{"compound": "monoclinic Sn2GeSi3N8", "space_group": "Pm", "system": "C_N (site 6 of 8), with 6.25% carbon", "method": "PBEsol+D3(BJ)", "M_tot per cell [μB]": 1, "largest local spin magnetic moment μ_spin [μB]": 0.379}
{"compound": "rhombohedral Na2MgC2O6", "space_group": "R-3", "system": "Hg_Na, 1 out of 8", "method": "vdW-DF-C09", "M_tot per cell [μB]": 1, "largest local spin magnetic moment μ_spin [μB]": 0.444}
{"compound": "Ti6AgAu", "space_group": "Fm-3m", "system": "neutral Ag-on-Ti antisite, 32-atom cell", "method": "DFT (PBE)", "remark": "doubtful", "M_tot per cell [μB]": 1.948}
{"compound": "trigonal GeSSe", "space_group": "P3m1", "system": "neutral V_S (site 2 of 2), supercell of 24 atoms", "method": "PBE+D3", "M_tot per cell [μB]": 0.000, "largest local spin magnetic moment μ_spin [μB]": 0.000}
{"compound": "orthorhombic GeTi2VO8", "space_group": "Cmm2", "system": "neutral v_O (site 3 of 4), supercell of 24 atoms", "method": "DFT (PBE)", "remark": "doubtful: the moment doesn't fit the electron count, so bands are partly filled on this k-mesh", "M_tot per cell [μB]": 3.718, "largest local spin magnetic moment μ_spin [μB]": 1.466}
{"compound": "tetragonal sodium tetrafluoroaurate(III)", "space_group": "I4/mcm", "system": "neutral V_F, supercell of 24 atoms", "method": "DFT (LDA)", "remark": "doubtful", "M_tot per cell [μB]": 0.999}
{"compound": "WMoO6", "space_group": "P4/nmm", "system": "N substituting for O (next to 1 W), 1 in 24", "method": "optB88-vdW", "M_tot per cell [μB]": 1.015, "largest local spin magnetic moment μ_spin [μB]": 0.614}
{"compound": "tetragonal CrTiN2", "space_group": "P4/mmm", "system": "O_N (next to 2 Cr and 4 Ti), 1 out of 16", "method": "DFT (PBE)", "M_tot per cell [μB]": 19.44, "largest local spin magnetic moment μ_spin [μB]": 2.498}
{"compound": "hafnium nitride iodide", "system": "neutral V_Hf in a sheet, -2% in-plane biaxial strain, 24-atom supercell", "method": "revPBE", "remark": "doubtful: the moment doesn't fit the electron count, so bands are partly filled on this k-mesh", "M_tot per cell [μB]": 1.639, "largest local spin magnetic moment μ_spin [μB]": 0.405}
{"compound": "YAlO3", "space_group": "Pnma", "system": "neutral Al vacancy, 40-atom cell", "method": "DFT (PBE)", "M_tot per cell [μB]": 3, "largest local spin magnetic moment μ_spin [μB]": 0.309}
{"compound": "trigonal InGaAlP3", "space_group": "P3m1", "system": "Mg_In, +1% biaxial strain in the (0001) plane (indexed on the ordered cell), 1 in 4", "method": "DFT (PBEsol)", "remark": "doubtful", "M_tot per cell [μB]": 0.204, "largest local spin magnetic moment μ_spin [μB]": 0.022}
{"compound": "tetragonal aluminum orthophosphate", "space_group": "I-4", "system": "neutral V_P, (001)-oriented, in-plane biaxial strain of -1.5%, supercell size 48 atoms", "method": "DFT (PBEsol)", "M_tot per cell [μB]": 5, "largest local spin magnetic moment μ_spin [μB]": 1.031}
{"compound": "trigonal GaAl2Sb3", "space_group": "P3m1", "system": "neutral V_Sb (next to 1 Al and 3 Ga), supercell of 24 atoms", "method": "DFT (LDA)", "remark": "doubtful", "M_tot per cell [μB]": 0.271, "largest local spin magnetic moment μ_spin [μB]": 0.017}
{"compound": "monoclinic Sc4InGaN6", "space_group": "C2/m", "system": "neutral V_Sc (site 1 of 2), supercell of 24 atoms", "method": "revPBE", "remark": "doubtful", "M_tot per cell [μB]": 0.228, "largest local spin magnetic moment μ_spin [μB]": 0.138}
{"compound": "stishovite (silicon dioxide)", "system": "Nb_Si, 1 out of 8", "method": "DFT (PBE)", "M_tot per cell [μB]": 1, "largest local spin magnetic moment μ_spin [μB]": 0.425}
{"compound": "trigonal InAl2P2As", "space_group": "P3m1", "system": "Pb_In, 1 out of 4", "method": "DFT (LDA)", "remark": "doubtful: the moment doesn't fit the electron count, so bands are partly filled on this k-mesh", "M_tot per cell [μB]": 0.555, "largest local spin magnetic moment μ_spin [μB]": 0.062}
{"compound": "KBa2AsBr2", "space_group": "Amm2", "system": "Lu substituting for Ba, 1 in 8", "method": "DFT (PBE)", "remark": "doubtful: the moment doesn't fit the electron count, so bands are partly filled on this k-mesh", "M_tot per cell [μB]": 0.667, "largest local spin magnetic moment μ_spin [μB]": 0.106}
{"compound": "trigonal Cd5HgS3Te3", "space_group": "P3m1", "system": "Bi_Te (site 2 of 3), 1 out of 9", "method": "DFT (PBEsol)", "remark": "doubtful: the moment doesn't fit the electron count, so bands are partly filled on this k-mesh", "M_tot per cell [μB]": 0.620, "largest local spin magnetic moment μ_spin [μB]": 0.102}
{"compound": "CaB6", "space_group": "Pm-3m", "system": "Hf substituting for Ca, 1 in 8", "method": "SCAN", "remark": "doubtful: the moment doesn't fit the electron count, so bands are partly filled on this k-mesh", "M_tot per cell [μB]": 0.889, "largest local spin magnetic moment μ_spin [μB]": 0.376}
{"compound": "CuPt-ordered Ga2PAs", "space_group": "R3m", "system": "neutral Ga vacancy (next to 3 As and 1 P), 28-atom cell", "method": "DFT (LDA)", "remark": "doubtful", "M_tot per cell [μB]": 0.000, "largest local spin magnetic moment μ_spin [μB]": 0.000}
{"compound": "niobium iron antimonide half-Heusler", "system": "neutral Cu_i, supercell of 24 atoms", "method": "mBJ", "remark": "doubtful: the moment doesn't fit the electron count, so bands are partly filled on this k-mesh", "M_tot per cell [μB]": 0.778, "largest local spin magnetic moment μ_spin [μB]": 0.243}
{"compound": "CaS", "space_group": "F-43m", "system": "P substituting for S, 1 in 16", "method": "PBE+D3(BJ)", "M_tot per cell [μB]": 1, "largest local spin magnetic moment μ_spin [μB]": 0.822}
{"compound": "monoclinic Si5GeN8", "space_group": "Pm", "system": "neutral F_i, supercell of 28 atoms", "method": "DFT (r2SCAN)", "remark": "doubtful: the moment doesn't fit the electron count, so bands are partly filled on this k-mesh", "M_tot per cell [μB]": 0.802, "largest local spin magnetic moment μ_spin [μB]": 0.339}
{"compound": "tetragonal hafnium titanate", "space_group": "I-4m2", "system": "Nb_Ti, doped at 1 in 5, biaxially strained by -1.6% in the (001) plane", "method": "DFT (PBEsol)", "remark": "doubtful", "M_tot per cell [μB]": 0.123, "largest local spin magnetic moment μ_spin [μB]": 0.026}
{"compound": "rhombohedral InAl2GaO6", "space_group": "R3", "system": "neutral V_Al (site 2 of 2), supercell of 40 atoms", "method": "r2SCAN+D4", "M_tot per cell [μB]": 3, "largest local spin magnetic moment μ_spin [μB]": 0.503}
{"compound": "In4Ga3AlN8", "space_group": "Cm", "system": "neutral In vacancy (site 1 of 4), 32-atom cell", "method": "DFT (PBEsol)", "M_tot per cell [μB]": 2.998, "largest local spin magnetic moment μ_spin [μB]": 0.505}
{"compound": "rhombohedral Ga3AlP3As", "space_group": "R3m", "system": "neutral V_Ga (site 3 of 3), supercell of 32 atoms", "method": "TPSS", "remark": "doubtful: the moment doesn't fit the electron count, so bands are partly filled on this k-mesh", "M_tot per cell [μB]": 1.376, "largest local spin magnetic moment μ_spin [μB]": 0.160}
{"compound": "tetragonal SrCaF4", "space_group": "P4/mmm", "system": "Y_Ca, 1 out of 4", "method": "DFT (PBE)", "M_tot per cell [μB]": 0.926, "largest local spin magnetic moment μ_spin [μB]": 0.182}
{"compound": "rhombohedral GaAlAsSb", "space_group": "R3m", "system": "neutral Ga_Sb, supercell of 28 atoms", "method": "DFT (LDA)", "M_tot per cell [μB]": 0.013, "largest local spin magnetic moment μ_spin [μB]": 0.001}
{"compound": "beta-trilithium phosphate", "space_group": "Pmn21", "system": "neutral V_P, supercell of 32 atoms", "method": "rSCAN", "M_tot per cell [μB]": 5, "largest local spin magnetic moment μ_spin [μB]": 1.202}
{"compound": "zinc-blende tin monocarbide", "system": "Bi_Sn, 1 out of 16", "method": "DFT (r2SCAN)", "M_tot per cell [μB]": 0.926, "largest local spin magnetic moment μ_spin [μB]": 0.116}
{"compound": "orthorhombic titanium orthosilicate", "space_group": "Cmmm", "system": "neutral V_Si, supercell of 24 atoms", "method": "DFT (PBE)", "M_tot per cell [μB]": 3.936, "largest local spin magnetic moment μ_spin [μB]": 0.995}